Task: estimate the r2SCAN result for IrV2C (P63/mmc, No. 194).
Answer: colour CIELAB (L*) 86, colour CIELAB (a*) -2, colour CIELAB (b*) 5 and colour CIELAB (C*) 6